Computed values

wurtzite ZnO doped with Al (12.5% of cation sites), charge-compensated by cation vacancies (6.25% of cation sites) (stress-free, one quasi-random Zn39Al6O48 cell, uniform polarization reversal through the layered hexagonal structure) was studied in GGA-PBEsol (remark: not checked against measurements), where its switching barrier Eb equals 68.0 meV per formula unit and its relative energy of the reversed state (initial state = 0, dopants not redistributed) equals -3.7 meV per formula unit.

Mn substituting for Ni at the (101) twin boundary in MnP-type NiSi (1.98 solute atoms per nm²) was studied in r2SCAN + Landauer transport (remark: this method missed its lab check on pure metals' clean boundaries; a lower structure may exist; the solute hardly binds there; the solute's site lies off the boundary plane; the functionals differ widely on the added resistance; what a magnetic solute adds depends strongly on the functional; may not be converged), where its solute-induced increase in specific grain boundary resistance equals -0.030 fΩ m², its resistance-area product equals 1.64 fΩ m², its average reflection probability R equals 50.7 % and its Landauer conductance per unit cross-sectional area equals 0.3081 ×10¹⁵ S/m².

Ta on Al's site in alpha-Al2O3 (R-3c) (neutral, 2 unpaired electrons, 1e20 defects/cm³, averaged over directions) was studied in PBEsol (partly with r2SCAN force constants) + T-matrix and Boltzmann transport (remark: the same calculation in r2SCAN missed its lab check; leaves out scattering by the defect's spin or reorientation; may not be converged in the phonon mesh; sensitive to a small gap between the defect's levels), where its κL at 200 K equals 33.7 W m-1 K-1, its κL at 400 K equals 17.8 W m-1 K-1 and its κL at 600 K equals 12.6 W m-1 K-1.

Within PBEsol on r2SCAN geometries, Pd migration by the vacancy mechanism in ZrSi2 (Cmcm) (on Si's site, paired with a vacancy of Si, axes c < a < b) (remark: not checked against measurements) is found to have a solute–vacancy binding energy (positive = attractive) of -0.25 eV.

The removal of one surface atom as Au(g) on Au(111) + 6.9 O/nm² (adsorbed on the bare surface) (0.87 nm² cell) was studied in r2SCAN+rVV10 (remark: not checked against measurements; a rebuilt layer, which a real surface needn't reach; an upper bound), where its ΔE_removal at the most favorable site found, with any ligands drawn from the surface equals 4.38 eV.

Within r²SCAN, an O atom (bonded to 3 Ga; 3.27 Å from the defect) at interstitial H (charge -1; as a hydroxyl; nearest metals Ga at 2.5 Å, Ga at 2.5 Å, Ga at 2.7 Å, Ga at 3.2 Å and Ga at 3.2 Å) in Ga2O3 (amorphous) (remark: not checked against measurements; a learned potential made the glass; metals trap two of the electrons; without the cell's charged background, about 0.2 eV higher per unit of positive charge; with the core hole its sign may differ) is found to have an O 1s binding energy shift without final-state effects, relative to the O average in the defect-free film of 0.68 eV and an O 1s BE shift (initial state only, same atom, defective minus pristine) of 0.07 eV.

An O atom (neighbours Ga at 1.82 Å (which has 4 O), Ga at 1.87 Å (4 O), In at 2.14 Å (5 O)) in indium gallium oxide (amorphous, 1 In per 2 Ga) (defect-free, quenched sample 7) was studied in r²SCAN (remark: not checked against measurements; a learned potential made the glass), where its O 1s binding energy shift without final-state effects, relative to the O average in the defect-free film equals -0.05 eV.

Within r2SCAN+rVV10, the band of the antisymmetric C-H stretch of CH3 bonded to Si (2 modes per cell) at the reacting site after the step SiMe3(NMe2) → SiMe3* + NMe2* on adsorbate-free Mo(110) (1.1 nm² cell) (remark: such values missed their lab check in r2SCAN+rVV10; the product may have lower forms) is found to have a harmonic band position averaged over modes with intensities as weights of 3080 cm-1, an anharmonic frequency (Morse estimate) of 2952 cm-1 and a vibrational wavenumber in the harmonic approximation with hydrogen exchanged for deuterium of 2277 cm-1.

O at an interstitial site in amorphous In-Ga-Zn oxide (In:Ga:Zn = 5:1:3 at. ratio) (at a site where it rests at charge 0 as a peroxide ion, with O bonded to Zn at 2.03 Å, In at 2.18 Å, In at 2.65 Å, and O bonded to In at 2.10 Å, In at 2.16 Å) was studied in HSE (remark: a learned potential made the glass; not checked against measurements, and a related check on crystals missed; the RPA puts such levels lower in energy; one site in one model), where its (0/2-) transition level below the conduction band equals 0.74 eV.

Within r2SCAN+rVV10, an isolated Ne atom on unsupported monolayer WSe2 (1H phase) with one upper-surface Se vacancy (in its physisorption well on the upper side) is found to have a perpendicular height above the median plane of the sheet of 3.73 angstrom, an in-plane distance from the defect centre of 0.03 angstrom, a Bader effective charge of Ne of -0.02 e, a minimum Ne(guest)–W(sheet) distance of 4.08 angstrom, a minimum Ne(guest)–Se(sheet) distance of 3.72 angstrom and a maximum atomic displacement in the sheet of 0.00 angstrom.

Within r2SCAN-D4/SMD//B3LYP-D4 with no outer waters, the aqueous conversion of [Mn(C2H7NO)(OH)(H2O)3]⁺ (octahedral, sextet, ligand bound by 1 alcohol OH and 1 amine N, protonated at coordinated alcohol O) to [Mn(C2H7NO)(OH)(H2O)4]⁺ (octahedral, sextet, ligand bound by 1 amine N, protonated at alcohol O) (balanced by liquid water; ligand, in any protonation state: ethanolamine) (remark: not checked against measurements) is found to have a standard Gibbs energy change (ΔG°, 25 °C) of -4.1 kJ mol⁻¹.

Within rev-vdW-DF2, the reaction Sc(Me-amd)Cp2* → ScCp2* + Me-amd* on Al/Sc-terminated Al3Sc(111) precovered with 6.9 CH3 per nm² (2.03 nm² cell, Me-amd: N,N'-dimethylacetamidinate) (remark: this method missed its lab check on clean surfaces' barriers; the layer rearranges into a higher form than its reference, and a lower one may exist; DFT didn't follow the whole path; it binds differently on the clean surface; the clean surface's value is doubtful) is found to have a change in transition-state energy from the clean surface, with both energies relative to the gas of 3.06 eV.

A loss peak (mostly the Si-H stretch of SiH bonded to three Si) in the infrared difference spectrum (after less before, reacting groups only, field normal to the surface, 20 cm-1 line width) of the step Si-H* + SiMe3(NMe2) → Si-SiMe3* + HNMe2 on H-terminated Si(110) (one H per surface Si atom) (1.3 nm² cell) was studied in r2SCAN+rVV10 (remark: not checked against measurements; the product may have lower forms), where its lost infrared intensity, normalised to one cell and quoted for a single line of matching height equals 31 km/mol.

Within r2SCAN+rVV10//rev-vdW-DF2, SiH2I* on Si-precovered Ni-terminated δ-Ni2Si(100) (cell axes ordered b < a < c, 13.4 Si per nm²) (1.05 nm² cell) (remark: the same calculation in rev-vdW-DF2 missed its lab check on clean surfaces; the surface itself rearranges; a pose with a barely broken bond is lower; an adsorbed state may be short-lived) is found to have a ΔE_ads relative to the clean surface (positive = weaker adsorption) of 1.21 eV.

cyclo[C(O)CCH2CHCHCHCHCH]_ad + O_ad → cyclo[C(O)CCH2CHCHCCHCH]_ad + OH_ad on the (100) surface of Rh was studied in rev-vdW-DF2 (remark: a lower path, on which other bonds change too, may exist), where its carbon-hydrogen distance in the activated complex (bond being broken) equals 1.61 angstrom, its forming H-O bond distance at the TS equals 1.12 angstrom, its magnitude of the imaginary vibrational wavenumber at the saddle point, slab kept rigid equals 724 cm-1, its net adsorbate charge at the transition state from Bader analysis equals -1.34 e and its ΔZPE‡ (forward) equals -0.16 eV.

The band of the antisymmetric C-H stretch of CH3 bonded to O (2 modes per cell) at the reacting site after the step O-H* + SiMe3(OMe) → O-SiMe2(OMe)* + CH4 on α-cristobalite SiO2(101) surface with 4.9 single silanol groups per nm² (1.6 nm² cell) was studied in r2SCAN+rVV10 (remark: such values missed their lab check in r2SCAN+rVV10; the product may have lower forms), where its harmonic band position averaged over modes with intensities as weights equals 3095 cm-1, its anharmonic frequency (Morse estimate) equals 2966 cm-1 and its vibrational wavenumber in the harmonic approximation with hydrogen exchanged for deuterium equals 2300 cm-1.